formula & space group & case & functional & remark & result & lab value \\
\hline
ordered CuI$_{0.75}$Cl$_{0.25}$ & P-43m & -1% biaxial strain parallel to (001) & GLLB-SC & - & hole mass (harmonic mean over directions) 0.475 m_e & - \\
BiCa$_2$KO$_5$ & Immm & - & r2SCAN & doubtful: two programs disagree under PBEsol & hole mass (harmonic mean over directions) 2.259 m_e & - \\
AlGa$_2$B$_2$N$_5$ & R3m & - & TM & - & hole mass (harmonic mean over directions) 0.705 m_e & - \\
C$_5$H$_4$N$_2$O$_3$S$_2$ & P-1 & - & HSE06+D3(BJ) & doubtful & hole mass (harmonic mean over directions) 1.805 m_e & - \\
Mg$_2$CaS$_3$ & C2/m & - & LDA & - & hole mass (harmonic mean over directions) 0.551 m_e & - \\
HgLi$_2$GeS$_2$Se$_2$ & Fmm2 & - & PBEsol & doubtful & hole mass (harmonic mean over directions) 0.476 m_e & - \\
MoSe2 & P-6m2 & at 2 GPa & LDA (VWN) & - & hole mass (harmonic mean over directions) 1.008 m_e & MoSe2 (phase not stated): hole mass 0.75 m_e (monolayer, spin-resolved, heavier of two spin-split valence bands) \\
HfBaN$_2$O$_8$ & P-3 & - & PBEsol & - & hole mass (harmonic mean over directions) 1.702 m_e & - \\
Sn2GeZnS4 & Pm & - & GAM & - & hole mass (harmonic mean over directions) 0.682 m_e & - \\
Cu$_2$CaO$_2$ & I4$_1$/amd & - & r2SCAN & - & hole mass (harmonic mean over directions) 0.621 m_e & - \\
B$_2$CSe & I-42d & keeping the B$_2$CS lattice & AM05 & - & hole mass (harmonic mean over directions) 0.335 m_e & - \\
C$_{14}$H$_8$S$_2$ & P2$_1$/c & under 4 GPa pressure & r2SCAN+D3(BJ) & - & hole mass (harmonic mean over directions) 1.541 m_e & - \\
C$_{22}$H$_{12}$N$_2$O$_2$S & P-1 & - & HSE06+D3(BJ) & doubtful & hole mass (harmonic mean over directions) 6.198 m_e & - \\
Sr2AsBr & R-3m & - & PBEsol & - & hole mass (harmonic mean over directions) 0.543 m_e; shear modulus (Hill average) 18.71 GPa; Young's modulus (Hill average) 46.60 GPa; elastic constant C11 62.48 GPa; elastic constant C12 18.79 GPa & - \\
ilmenite-type ZnTiO3 & R-3 & +0.5% uniaxial strain along [0001] & revTPSS & - & hole mass (harmonic mean over directions) 1.402 m_e & - \\
VBi$_2$AsO$_8$ & I-4 & - & PBEsol & - & hole mass (harmonic mean over directions) 1.112 m_e; median energy of the optical transitions 5.809 eV & - \\